## Fe3Al (I4/mmm, tetragonal), (100) surface, 10.0 Å film
HSE06 hybrid DFT results
remark: doubtful: it includes the strain energy of another functional's geometry
surface energy per unit area: 1.80 J/m2

## Ag8Sb (I4/mmm), (110) surface, 12.3 Å film
MACE-MPA-0 (machine-learned potential) results
surface energy per unit area: 0.92 J/m2